InAu2SbO4 (space group P2/m, monoclinic)
functional: DFT-PBEsol
energy of mixing from AuInO2 and AuSbO2 in the R-3m structure: -18.53 meV/atom